Calculated properties

## Cd₆S₃Se₂Te [P3m1, No. 156], biaxially strained by -1.5% in the (0001) plane
PBE results
elastic strain energy: 3.474 meV per atom
mean biaxial stress (tension positive): -1.221 GPa

## Ge₅Si [Imm2, No. 44], +1% biaxial (001) strain at constant perpendicular cell length
GFN1-xTB (tight binding) results
remark: doubtful: the gap is so narrow that the bands may be inverted
reciprocal of the direction-averaged inverse hole effective mass: 0.217 m₀

## O₅SnW [I4mm, No. 107]
PBE results
calculated bandgap: 2.21 eV

## Ca4BiAs [I4mm]
PBEsol results
volume per atom: 29.4 Å³/atom

## CoNiPtRu [Pmmm, No. 47]
SevenNet-l3i5 (machine-learned potential) results
remark: without LO-TO splitting
highest Γ-point phonon frequency: 244 cm^-1

## ordered ZnS₀.₈Te₀.₂ [R3̄m, No. 166]
LDA results
volume per atom: 16.8 Å³/atom

## Be₃CS [P3m1, No. 156]
GW (G0W0@PBE) results
calculated bandgap: 2.13 eV

## GeIn₂O₇Si [Cm, No. 8], biaxially strained by +2.4% in the (010) plane
SCAN results
remark: doubtful
reciprocal of the direction-averaged inverse hole effective mass: 2.574 m₀

## ordered HgSe₀.₅Te₀.₅ [R3m, No. 160]
r2SCAN results
softest optical mode frequency at q = 0 (negative if unstable): 17.53 cm^-1

## ordered In₀.₅Ga₀.₅Te, isolated sheet
LDA results
calculated bandgap: 1.45 eV

## AlCu₂Pt [R3̄m, No. 166], using the NiCu₂Al cell parameters
WC results
D(E) averaged from about 0.2 eV below to about 0.2 eV above EF: 0.355 states/eV per atom
Fermi velocity averaged over the Fermi surface: 6.818 10⁵ m/s

## spinel cobalt(II) chromite [Fd3̄m, No. 227], biaxially strained by -0.8% in the (001) plane
MACE-MPA-0 (machine-learned potential) results
elastic strain energy: 0.972 meV per atom
mean biaxial stress (tension positive): -1.810 GPa

## tungsten disulphide, isolated sheet, both in-plane lattice constants changed by +2%
GFN1-xTB (tight binding) results
elastic strain energy: 9.974 meV per atom
avg. in-plane σ2D (tension > 0): 2.586 N/m

## AlBa₂O₆V [Pmm2, No. 25]
PBE results
reciprocal of the direction-averaged inverse hole effective mass: 1.375 m₀

## HfTiN2 [P-3m1]
WC results
D(E) averaged from about 0.2 eV below to about 0.2 eV above EF: 0.425 states/eV per atom
Fermi velocity averaged over the Fermi surface: 4.047 10⁵ m/s

## cubic perovskite strontium ferrate(IV) [Pm3̄m, No. 221], ferromagnetic order
PW91 results
D(E) averaged from about 0.4 eV below to about 0.4 eV above EF: 0.249 states/eV per atom
spin polarization near the Fermi level: -30.95 %
highest spin moment of any atom: 2.855 μ_B
observed: SrFeO3 (cubic perovskite, Pm-3m): ordered moment = 2.7 μB (for Fe, spiral order, near-stoichiometric oxygen)

## ordered AlP₀.₂₅As₀.₇₅ [Pm, No. 6]
GW (G0W0@PBEsol) results
calculated bandgap: 2.29 eV

## S [P3121]
HSE06 results
calculated bandgap: 2.74 eV
observed: S (Fddd): band gap = 2.65 eV (298 K)

## AlCu₃In₂O₆ [C2/m, No. 12], biaxially strained by +3% in the (001) plane
PBE results
me*: 0.49 m₀

## GePt₂SiTi₂ [Pmn2₁, No. 31], +1% axial strain along [010] at fixed cross-section
r2SCAN results
remark: doubtful: the average over energy may be far from the value at the Fermi level itself, and can even change the other way
D(E) averaged from about 0.4 eV below to about 0.4 eV above EF: 0.389 states/eV per atom

## HfTiO4 [P-421m], +1% uniaxial strain along [100], other dimensions held
B3LYP results
calculated minimum vertical band gap: 4.185 eV

## SnTi [P6₃/mmc, No. 194]
PET-OMAD-S (machine-learned potential) results
softest optical mode frequency at q = 0 (negative if unstable): -115.0 cm^-1

## Hf₂N₈Ti₃Zr₃ [P2/m, No. 10]
PBE results
calculated bandgap: 0.00 eV

## Ca₂O₆TiZr [Fm3̄m, No. 225]
AM05 results
remark: doubtful: it includes the strain energy of another functional's geometry
formation energy from the elements: -3.22 eV/atom

## CuNiRu₂ [Pmmm, No. 47], biaxially strained by -1.5% in the (001) plane
PBE results
volume per atom: 12.6 Å³/atom

## W2MoO9 [P-3m1], +2.4% biaxial strain in the (11-20) plane
PBEsol results
calculated minimum vertical band gap: 0.517 eV

## δ-tungsten mononitride [P6̄m2, No. 187], +1.5% axial strain in the [112̄0] direction
PBE results
lattice parameter a: 2.874 Å
c lattice constant: 2.888 Å
mass density: 15.77 g/cm^3
average nearest-neighbor distance ⟨dNN⟩: 2.197 Å
shortest bond length from W to its first coordination sphere: 2.197 Å
distance from tungsten to the furthest atom in its first coordination sphere: 2.209 Å
observed: WN (hexagonal, WC type (Bh), P-6m2): a = 2.893, c = 2.826 Å (possibly oxygen-containing); unstrained WN (hexagonal, P-6m2): density = 15940 kg/m³

## HgNa₂O₂ [I4/mmm, No. 139]
PW91 results
me*: 0.55 m₀

## CdGeMgO₆Sn [R3, No. 146]
PBEsol results
volume per atom: 11.0 Å³/atom

## ilmenite-type cadmium metastannate
HSE06@PBE results
calculated minimum vertical band gap: 2.521 eV
observed: band gap = 3.07 eV (ilmenite)

## ordered In₀.₅Ga₀.₅N [P3m1, No. 156]
r2SCAN results
me*: 0.08 m₀

## tetragonal chromium monoboride, -1.5% axial strain along [100] at fixed cross-section
PBEsol results
remark: doubtful
uniaxial stress σ (positive in tension): -9.341 GPa